Calculated properties

surface-hydroxylated anatase TiO2(001) (4.7 OH_t/nm²), surface Ti atom (bonded to 4 O, and to 2 F of the adsorbate; 1.6 Å below the adsorbate-free surface's top heavy atom) beside reacted NF3 (split into NO (with O from the slab, with no bond to the surface) and 3 × F (on Ti)), at a coverage of 0.78/nm² by HSE06 ΔSCF on r2SCAN+rVV10 geometries (remark: its lab check passed, but had no case like this; the real surface's full reconstruction is left out; other products may be lower; less sure for a transition metal in a compound) => core-level Ti 2p3/2 binding-energy shift (relative to the substrate's own line) 0.12 eV
bare C54-TiSi2(001), surface Ti atom (bonded to 7 Si, and to Br of the adsorbate; level with the adsorbate-free surface's top heavy atom) beside adsorbed atomic Br, coverage 0.64 per nm² by r2SCAN ΔSCF on r2SCAN+rVV10 geometries (remark: its lab check passed, but had no case like this; the thin slab distorts; the surface is metastable, as it has a lower form; includes a rearrangement of the slab; a bond of the surface opens) => core-level Ti 2p3/2 binding-energy shift (relative to the substrate's own line) 0.66 eV, initial-state part of the Ti 2p3/2 shift (relative to the substrate's own line) 1.02 eV, final-state (screening) part of the Ti 2p3/2 shift (relative to the substrate's own line) -0.36 eV